DFT results

DFT-r2SCAN predicts that LiBa2PuO6 (space group Fm-3m) has a dNN(Pu–O) of 2.00 Å, a dNN(Li–O) of 2.17 Å and a dNN(Ba–O) of 2.95 Å.
r2SCAN+rVV10 predicts that Tl3Sc2SbSe6 (space group C2/m) has a dNN(Sc–Se) of 2.73 Å, a dNN(Sb–Se) of 2.84 Å and a dNN(Tl–Se) of 3.20 Å.
r2SCAN+rVV10 gives C8H7BaNO5 (space group P-1) a dNN(Ba–O) of 2.67 Å.
r2SCAN+rVV10 predicts that PbErInCl6 (space group P-31c) has a dNN(Er–Cl) of 2.61 Å, a dNN(Pb–Cl) of 2.89 Å and a dNN(In–Cl) of 3.14 Å.
DFT-r2SCAN gives La2Ni2GeSi (space group P4mm) a dNN(Ni–Si) of 2.38 Å, a dNN(Ni–Ge) of 2.46 Å and a dNN(La–Ni) of 2.96 Å.
DFT-r2SCAN gives Sc2NiIrAl4 (space group Amm2) a dNN(Ni–Al) of 2.43 Å, a dNN(Ir–Al) of 2.51 Å, a dNN(Sc–Ni) of 2.64 Å and a dNN(Sc–Ir) of 2.70 Å.
DFT-r2SCAN gives ScAm2NbO6 (space group P21/c) a dNN(Nb–O) of 2.02 Å, a dNN(Sc–O) of 2.10 Å and a dNN(Am–O) of 2.45 Å.
r2SCAN+rVV10 predicts that NaTcBr5 (space group C2/c) has a dNN(Tc–Br) of 2.48 Å and a dNN(Na–Br) of 2.91 Å.
r2SCAN+U+rVV10 predicts that CsZn2MnI8 (space group R-3) has a dNN(Zn–I) of 2.58 Å, a dNN(Mn–I) of 2.89 Å and a dNN(Cs–I) of 4.10 Å.
DFT-r2SCAN gives BaLaPd4In2 (space group P-6m2) a dNN(Pd–In) of 2.74 Å, a dNN(La–Pd) of 2.92 Å and a dNN(Ba–Pd) of 3.41 Å.
DFT-r2SCAN gives Li4TiTe3O12 (space group P2) a dNN(Te–O) of 1.89 Å, a dNN(Li–O) of 1.93 Å and a dNN(Ti–O) of 1.95 Å.
r2SCAN+U+rVV10 gives TlCa2MnCl8 (space group P2/m) a dNN(Mn–Cl) of 2.53 Å, a dNN(Ca–Cl) of 2.72 Å and a dNN(Tl–Cl) of 2.79 Å.
DFT-r2SCAN predicts that HfCo4Rh (space group F-43m) has a nearest-neighbour Co–Co distance of 2.38 Å, a dNN(Hf–Co) of 2.79 Å and a dNN(Co–Rh) of 2.80 Å.
DFT-r2SCAN predicts that Ti6IrAl (space group Amm2) has a dNN(Ti–Ir) of 2.71 Å, a nearest-neighbour Ti–Ti distance of 2.72 Å and a dNN(Ti–Al) of 2.75 Å.
DFT-r2SCAN predicts that Mg4PtAg2 (space group R-3m) has a dNN(Mg–Ag) of 2.72 Å and a dNN(Mg–Pt) of 2.78 Å.
r2SCAN+rVV10 gives FrHBr2 (space group C2/c) a dNN(H–Br) of 1.71 Å and a dNN(Fr–Br) of 3.65 Å.
DFT-r2SCAN predicts that Hf2TiCu4Si4 (space group Immm) has a dNN(Cu–Si) of 2.30 Å, a dNN(Ti–Si) of 2.71 Å and a dNN(Hf–Cu) of 2.80 Å.
r2SCAN+U gives MgFe4(PO4)4 (space group P1) a dNN(P–O) of 1.50 Å, a dNN(Fe–O) of 1.87 Å and a dNN(Mg–O) of 1.94 Å.
r2SCAN+U predicts that RbK3Mn2F12 (space group P-4m2) has a dNN(Mn–F) of 1.81 Å, a dNN(K–F) of 2.87 Å and a dNN(Rb–F) of 2.92 Å.
DFT-r2SCAN predicts that Nb6Mo5Pt (space group Immm) has a dNN(Nb–Mo) of 2.76 Å and a dNN(Nb–Pt) of 2.82 Å.
DFT-r2SCAN predicts that Zr6RuPd (space group I4/mmm) has a dNN(Zr–Pd) of 2.85 Å, a dNN(Zr–Ru) of 2.85 Å and a nearest-neighbour Zr–Zr distance of 3.13 Å.
DFT-r2SCAN predicts that Ti4Mn3Ga (space group Pmmm) has a dNN(Ti–Mn) of 2.53 Å and a dNN(Ti–Ga) of 2.69 Å.
DFT-r2SCAN gives K2MgPd2O6 (space group C2/m) a dNN(Pd–O) of 2.02 Å, a dNN(Mg–O) of 2.08 Å and a dNN(K–O) of 2.67 Å.
r2SCAN+rVV10 predicts that SnGe2TeSe2 (space group Cmc21) has a dNN(Ge–Se) of 2.55 Å, a dNN(Sn–Se) of 2.98 Å and a dNN(Ge–Te) of 2.99 Å.
DFT-r2SCAN gives Y2Ni3PdAs4 (space group P-4m2) a dNN(Ni–As) of 2.30 Å, a dNN(Pd–As) of 2.48 Å and a dNN(Y–As) of 3.12 Å.
DFT-r2SCAN gives YCoGe3 (space group Cmmm) a dNN(Co–Ge) of 2.26 Å and a dNN(Y–Ge) of 3.05 Å.
DFT-r2SCAN gives Y3PdN (space group Cmcm) a dNN(Y–N) of 2.44 Å and a dNN(Y–Pd) of 2.95 Å.
DFT-r2SCAN predicts that Zr2Ti4Ga3N3 (space group C2/c) has a dNN(Ti–N) of 2.06 Å, a dNN(Zr–N) of 2.29 Å and a nearest-neighbour Ga–Ga distance of 2.71 Å.
DFT-r2SCAN gives Mg3Rh3Sb (space group R-3m) a dNN(Mg–Rh) of 2.68 Å and a dNN(Rh–Sb) of 2.68 Å.
DFT-r2SCAN gives Y5Pt4 (space group Pnma) a nearest-neighbour Pt–Pt distance of 2.76 Å and a dNN(Y–Pt) of 2.82 Å.
DFT-r2SCAN predicts that Cs2Tl3F5 (space group C2/m) has a dNN(Tl–F) of 2.60 Å and a dNN(Cs–F) of 3.04 Å.
DFT-r2SCAN gives CaHfCu4Al2 (space group P-6m2) a dNN(Cu–Al) of 2.49 Å, a dNN(Hf–Cu) of 2.61 Å and a dNN(Ca–Cu) of 2.94 Å.